amorphous multicomponent oxide with In, Ga and Zn cations in a mole ratio of 2:1:2, O atom (bonded to 2 In and 1 Zn; 3.36 Å from the defect) at interstitial H (charge +1; as a hydroxyl; nearest metals In at 2.6 Å, In at 2.7 Å, Ga at 2.7 Å, In at 2.8 Å and In at 3.0 Å) | r2SCAN (remark: not checked against measurements; a learned potential made the glass; without the cell's charged background, about 0.2 eV higher per unit of positive charge; with the core hole its sign may differ) | initial-state contribution to the O 1s binding energy shift from the average over O atoms in the defect-free film: -0.11 eV | ΔE_B(O 1s, initial state) with respect to the same site in the defect-free cell: 0.09 eV
a-Ga-Zn-O (cation ratio Ga:Zn = 1:2), O atom (bonded to 2 Ga and 1 Zn; 3.84 Å from the defect) at interstitial H (charge -1; as H on metal; nearest metals Zn at 1.6 Å, Zn at 2.0 Å, Zn at 2.4 Å, Ga at 2.5 Å and Ga at 2.9 Å) | r2SCAN (remark: not checked against measurements; a learned potential made the glass; usually not the lowest form at this charge; includes a lasting rearrangement of the glass; without the cell's charged background, about 0.2 eV higher per unit of positive charge; with the core hole its sign may differ) | initial-state contribution to the O 1s binding energy shift from the average over O atoms in the defect-free film: -0.09 eV | ΔE_B(O 1s, initial state) with respect to the same site in the defect-free cell: -0.03 eV
amorphous In-Ga-Zn oxide (In:Ga:Zn = 2:3:1), O atom (bonded to 1 In and 2 Ga; 2.10 Å from the defect) at interstitial H (charge +1; as a hydroxyl; nearest metals Zn at 2.3 Å, Ga at 2.6 Å, In at 2.6 Å, In at 2.7 Å and Ga at 2.9 Å) | r2SCAN (remark: not checked against measurements; a learned potential made the glass; without the cell's charged background, about 0.2 eV higher per unit of positive charge; with the core hole its sign may differ) | initial-state contribution to the O 1s binding energy shift from the average over O atoms in the defect-free film: 0.47 eV | ΔE_B(O 1s, initial state) with respect to the same site in the defect-free cell: 0.27 eV
amorphous multicomponent oxide with In, Ga and Zn cations in a mole ratio of 2:1:3, O atom (bonded to 1 In and 2 Ga; 3.46 Å from the defect) at an O vacancy (charge +2; the missing O was bonded to 2 In and 1 Zn; nearest metals In at 2.3 Å, In at 2.5 Å, Zn at 2.8 Å, Ga at 2.9 Å and Ga at 3.0 Å) | r2SCAN (remark: not checked against measurements; a learned potential made the glass; without the cell's charged background, about 0.2 eV higher per unit of positive charge; with the core hole its sign may differ) | initial-state contribution to the O 1s binding energy shift from the average over O atoms in the defect-free film: 0.39 eV | ΔE_B(O 1s, initial state) with respect to the same site in the defect-free cell: -0.07 eV
a-In-Ga-O (cation ratio In:Ga = 1:5), O atom (bonded to 1 In and 2 Ga; 2.80 Å from the defect) at interstitial H (charge -1; as H on metal; nearest metals Ga at 1.6 Å, In at 2.3 Å, Ga at 3.0 Å, In at 3.1 Å and Ga at 3.2 Å) | r2SCAN (remark: not checked against measurements; a learned potential made the glass; usually not the lowest form at this charge; without the cell's charged background, about 0.2 eV higher per unit of positive charge; with the core hole its sign may differ) | initial-state contribution to the O 1s binding energy shift from the average over O atoms in the defect-free film: 0.17 eV | ΔE_B(O 1s, initial state) with respect to the same site in the defect-free cell: -0.12 eV
a-In-Ga-O (cation ratio In:Ga = 1:2), O atom (bonded to 1 In and 2 Ga; 3.59 Å from the defect) at interstitial H (charge -1; as a hydroxyl; nearest metals Ga at 2.3 Å, Ga at 2.4 Å, Ga at 2.6 Å, Ga at 3.0 Å and In at 3.3 Å) | r2SCAN (remark: not checked against measurements; a learned potential made the glass; metals trap two of the electrons, and in HSE06 such forms are almost never as stable as charge +1; without the cell's charged background, about 0.2 eV higher per unit of positive charge; with the core hole its sign may differ) | initial-state contribution to the O 1s binding energy shift from the average over O atoms in the defect-free film: 0.12 eV | ΔE_B(O 1s, initial state) with respect to the same site in the defect-free cell: 0.09 eV
Ga2O3 in the amorphous state, O atom (bonded to 3 Ga; 3.63 Å from the defect) at an O vacancy with one H 2.3 Å away (charge -1; as H on metal; the missing O was bonded to 3 Ga; the metals nearest to the vacant site are Ga at 1.0 Å, Ga at 1.7 Å, Ga at 3.0 Å, Ga at 3.5 Å and Ga at 3.6 Å) | r2SCAN (remark: not checked against measurements; a learned potential made the glass; metals trap two of the electrons; includes a lasting rearrangement of the glass; without the cell's charged background, about 0.2 eV higher per unit of positive charge; with the core hole its sign may differ) | initial-state contribution to the O 1s binding energy shift from the average over O atoms in the defect-free film: 0.39 eV | ΔE_B(O 1s, initial state) with respect to the same site in the defect-free cell: 0.02 eV
amorphous In-Zn oxide (In:Zn = 1:1), O atom (bonded to 3 In; 2.45 Å from the defect) at interstitial H (charge -1; as a hydroxyl; nearest metals In at 2.6 Å, In at 2.7 Å, In at 3.2 Å, In at 3.2 Å and In at 3.4 Å) | r2SCAN (remark: not checked against measurements; a learned potential made the glass; it may ionize in a larger cell; metals trap two of the electrons, and in HSE06 such forms are almost never as stable as charge +1; without the cell's charged background, about 0.2 eV higher per unit of positive charge; with the core hole its sign may differ) | initial-state contribution to the O 1s binding energy shift from the average over O atoms in the defect-free film: -0.59 eV | ΔE_B(O 1s, initial state) with respect to the same site in the defect-free cell: -0.79 eV
a-Ga-Zn-O (cation ratio Ga:Zn = 2:1), O atom (bonded to 3 Ga; to 3 Ga and 1 Zn without the defect; 2.78 Å from the defect) at an O vacancy holding two H (charge +2; as one H on metal and a hydroxyl; the missing O was bonded to 2 Ga and 1 Zn; nearest metals Zn at 1.7 Å, Ga at 1.8 Å, Ga at 3.1 Å, Ga at 3.3 Å and Ga at 3.3 Å) | r2SCAN (remark: not checked against measurements; a learned potential made the glass; includes a lasting rearrangement of the glass; without the cell's charged background, about 0.2 eV higher per unit of positive charge; with the core hole its sign may differ) | initial-state contribution to the O 1s binding energy shift from the average over O atoms in the defect-free film: 0.93 eV | ΔE_B(O 1s, initial state) with respect to the same site in the defect-free cell: -0.27 eV
In2O3 in the amorphous state, O atom (bonded to 3 In; 3.25 Å from the defect) at an O vacancy holding two H (charge 0; as two H on metals; the missing O was bonded to 3 In; nearest metals In at 2.2 Å, In at 2.3 Å, In at 2.4 Å, In at 3.2 Å and In at 3.2 Å) | r2SCAN (remark: not checked against measurements; a learned potential made the glass; with the core hole its sign may differ) | initial-state contribution to the O 1s binding energy shift from the average over O atoms in the defect-free film: -0.16 eV | ΔE_B(O 1s, initial state) with respect to the same site in the defect-free cell: 0.04 eV
amorphous In-Ga-Zn oxide (In:Ga:Zn = 1:2:1), O atom (neighbours Ga at 1.82 Å (which has 4 O), In at 2.11 Å (5 O), In at 2.18 Å (5 O); 3.09 Å from the defect) at an O vacancy (charge 0; the missing O was bonded to 2 In and 1 Ga; nearest metals Zn at 1.5 Å, Ga at 1.8 Å, In at 2.2 Å, In at 2.4 Å and In at 3.7 Å) | r2SCAN (remark: not checked against measurements; a learned potential made the glass; with the core hole its sign may differ) | initial-state contribution to the O 1s binding energy shift from the average over O atoms in the defect-free film: 0.11 eV | ΔE_B(O 1s, initial state) with respect to the same site in the defect-free cell: 0.40 eV
a-In-Zn-O (cation ratio In:Zn = 5:1), O atom (neighbours In at 2.07 Å (which has 5 O), In at 2.13 Å (5 O), In at 2.13 Å (5 O), In at 2.22 Å (5 O)), melt-quench model no. 7, without defects | r2SCAN (remark: not checked against measurements; a learned potential made the glass) | initial-state contribution to the O 1s binding energy shift from the average over O atoms in the defect-free film: 0.28 eV
a-Ga-Zn-O (cation ratio Ga:Zn = 5:1), O atom (bonded to 2 Ga and 1 Zn; 3.62 Å from the defect) at an O vacancy (charge +2; the missing O was bonded to 3 Ga; nearest metals Ga at 2.6 Å, Ga at 2.7 Å, Ga at 2.8 Å, Ga at 3.0 Å and Ga at 3.4 Å) | r2SCAN (remark: not checked against measurements; a learned potential made the glass; without the cell's charged background, about 0.2 eV higher per unit of positive charge; with the core hole its sign may differ) | initial-state contribution to the O 1s binding energy shift from the average over O atoms in the defect-free film: -0.05 eV | ΔE_B(O 1s, initial state) with respect to the same site in the defect-free cell: 0.05 eV
amorphous multicomponent oxide with In, Ga and Zn cations in a mole ratio of 3:1:2, O atom (bonded to 1 In, 1 Ga and 1 Zn; 3.48 Å from the defect) at an O vacancy holding one H (charge -1; as H on metal; the missing O was bonded to 3 In; nearest metals In at 1.9 Å, In at 2.2 Å, In at 2.2 Å, Zn at 3.5 Å and Zn at 3.5 Å) | r2SCAN (remark: not checked against measurements; a learned potential made the glass; it may ionize in a larger cell; metals trap two of the electrons, and in HSE06 such forms are almost never as stable as charge +1; includes a lasting rearrangement of the glass; without the cell's charged background, about 0.2 eV higher per unit of positive charge; with the core hole its sign may differ) | initial-state contribution to the O 1s binding energy shift from the average over O atoms in the defect-free film: -0.20 eV | ΔE_B(O 1s, initial state) with respect to the same site in the defect-free cell: 0.09 eV
amorphous Ga-Zn oxide (Ga:Zn = 1:1), O atom (bonded to 2 Ga and 1 Zn; 3.51 Å from the defect) at interstitial H (charge +1; as a hydroxyl; nearest metals Zn at 2.5 Å, Ga at 2.5 Å, Ga at 2.5 Å, Ga at 2.6 Å and Zn at 2.8 Å) | r2SCAN (remark: not checked against measurements; a learned potential made the glass; includes a lasting rearrangement of the glass; without the cell's charged background, about 0.2 eV higher per unit of positive charge; with the core hole its sign may differ) | initial-state contribution to the O 1s binding energy shift from the average over O atoms in the defect-free film: 0.13 eV | ΔE_B(O 1s, initial state) with respect to the same site in the defect-free cell: -0.07 eV
amorphous multicomponent oxide with In, Ga and Zn cations in a mole ratio of 1:3:2, O atom (bonded to 1 In, 2 Ga and 1 Zn; 3.21 Å from the defect) at interstitial H (charge -1; as a hydroxyl; nearest metals Ga at 2.4 Å, Zn at 2.4 Å, In at 2.7 Å, Ga at 3.0 Å and Ga at 3.0 Å) | r2SCAN (remark: not checked against measurements; a learned potential made the glass; metals trap two of the electrons, and in HSE06 such forms are almost never as stable as charge +1; without the cell's charged background, about 0.2 eV higher per unit of positive charge; with the core hole its sign may differ) | initial-state contribution to the O 1s binding energy shift from the average over O atoms in the defect-free film: 0.64 eV | ΔE_B(O 1s, initial state) with respect to the same site in the defect-free cell: -0.10 eV
a-In-Zn-O (cation ratio In:Zn = 2:1), O atom (bonded to 4 In; to 3 In without the defect; 2.80 Å from the defect) at an O vacancy with one H 2.8 Å away (charge -1; as H on metal; the missing O was bonded to 3 In; the metals nearest to the vacant site are In at 1.4 Å, Zn at 2.0 Å, Zn at 2.4 Å, In at 2.5 Å and Zn at 3.2 Å) | r2SCAN (remark: not checked against measurements; a learned potential made the glass; the structure isn't a minimum in HSE06; it may ionize in a larger cell; metals trap two of the electrons, and in HSE06 such forms are almost never as stable as charge +1; without the cell's charged background, about 0.2 eV higher per unit of positive charge; with the core hole its sign may differ) | initial-state contribution to the O 1s binding energy shift from the average over O atoms in the defect-free film: -0.45 eV | ΔE_B(O 1s, initial state) with respect to the same site in the defect-free cell: -0.25 eV
a-In-Ga-O (cation ratio In:Ga = 1:1), O atom (bonded to 2 In and 2 Ga; 2.96 Å from the defect) at interstitial H (charge -1; as H on metal; nearest metals In at 1.8 Å, In at 2.2 Å, In at 2.5 Å, Ga at 3.0 Å and Ga at 3.2 Å) | r2SCAN (remark: not checked against measurements; a learned potential made the glass; usually not the lowest form at this charge; without the cell's charged background, about 0.2 eV higher per unit of positive charge; with the core hole its sign may differ) | initial-state contribution to the O 1s binding energy shift from the average over O atoms in the defect-free film: 0.21 eV | ΔE_B(O 1s, initial state) with respect to the same site in the defect-free cell: 0.02 eV
InGaZnO4 in the amorphous state, O atom (bonded to 1 In and 2 Ga; 2.75 Å from the defect) at an O vacancy (charge +2; the missing O was bonded to 1 In, 1 Ga and 2 Zn; nearest metals Zn at 1.9 Å, Ga at 2.0 Å, Zn at 2.4 Å, In at 2.5 Å and Ga at 3.2 Å) | r2SCAN (remark: not checked against measurements; a learned potential made the glass; without the cell's charged background, about 0.2 eV higher per unit of positive charge; with the core hole its sign may differ) | initial-state contribution to the O 1s binding energy shift from the average over O atoms in the defect-free film: 0.02 eV | ΔE_B(O 1s, initial state) with respect to the same site in the defect-free cell: 0.14 eV
amorphous multicomponent oxide with In, Ga and Zn cations in a mole ratio of 1:1:4, O atom (bonded to 2 In and 2 Zn; 2.49 Å from the defect) at interstitial H (charge -1; as a hydroxyl; nearest metals Zn at 2.5 Å, In at 2.6 Å, Zn at 2.9 Å, In at 2.9 Å and Zn at 3.4 Å) | r2SCAN (remark: not checked against measurements; a learned potential made the glass; metals trap two of the electrons, and in HSE06 such forms are almost never as stable as charge +1; includes a lasting rearrangement of the glass; without the cell's charged background, about 0.2 eV higher per unit of positive charge; with the core hole its sign may differ) | initial-state contribution to the O 1s binding energy shift from the average over O atoms in the defect-free film: -0.39 eV | ΔE_B(O 1s, initial state) with respect to the same site in the defect-free cell: -0.41 eV
amorphous Ga-Zn oxide (Ga:Zn = 1:5), O atom (bonded to 1 Ga and 3 Zn; 1.71 Å from the defect) at an O vacancy holding two H (charge +2; as one H on metal and a hydroxyl; the missing O was bonded to 4 Zn; nearest metals Zn at 1.9 Å, Zn at 2.0 Å, Zn at 2.4 Å, Zn at 2.7 Å and Zn at 3.5 Å) | r2SCAN (remark: not checked against measurements; a learned potential made the glass; without the cell's charged background, about 0.2 eV higher per unit of positive charge; with the core hole its sign may differ) | initial-state contribution to the O 1s binding energy shift from the average over O atoms in the defect-free film: -0.07 eV | ΔE_B(O 1s, initial state) with respect to the same site in the defect-free cell: 0.21 eV
a-In-Ga-O (cation ratio In:Ga = 2:1), O atom (bonded to 3 Ga; 2.81 Å from the defect) at an O vacancy holding two H (charge +2; as one H on metal and a hydroxyl; the missing O was bonded to 2 In and 2 Ga; nearest metals Ga at 1.8 Å, Ga at 1.9 Å, In at 2.7 Å, In at 3.2 Å and Ga at 3.5 Å) | r2SCAN (remark: not checked against measurements; a learned potential made the glass; includes a lasting rearrangement of the glass; without the cell's charged background, about 0.2 eV higher per unit of positive charge; with the core hole its sign may differ) | initial-state contribution to the O 1s binding energy shift from the average over O atoms in the defect-free film: 0.89 eV | ΔE_B(O 1s, initial state) with respect to the same site in the defect-free cell: -0.01 eV
amorphous In-Ga-Zn oxide (In:Ga:Zn = 5:1:6), O atom (neighbours In at 2.02 Å (which has 5 O), In at 2.08 Å (5 O), In at 2.17 Å (6 O), In at 2.58 Å (6 O)), defect-free, quenched sample 6 | r2SCAN (remark: not checked against measurements; a learned potential made the glass) | initial-state contribution to the O 1s binding energy shift from the average over O atoms in the defect-free film: -0.13 eV
amorphous In-Ga-Zn oxide (In:Ga:Zn = 3:2:1), O atom (bonded to 2 Ga and 1 Zn; 3.57 Å from the defect) at an O vacancy (charge 0; the missing O was bonded to 1 In, 2 Ga and 1 Zn; nearest metals Ga at 1.8 Å, In at 1.8 Å, Zn at 2.5 Å, Ga at 2.5 Å and Ga at 3.5 Å) | r2SCAN (remark: not checked against measurements; a learned potential made the glass; with the core hole its sign may differ) | initial-state contribution to the O 1s binding energy shift from the average over O atoms in the defect-free film: 0.58 eV | ΔE_B(O 1s, initial state) with respect to the same site in the defect-free cell: 0.11 eV